Simulation summary

Compound	Space group	Functional	Remark	Density of states within about 0.4 eV of the Fermi level [states/eV per atom]
InSnGaTe3	Fmm2	HISS	-	0.342
hexagonal Ba₂Au₂SnAs	No. 187	r2SCAN+SOC	doubtful	0.430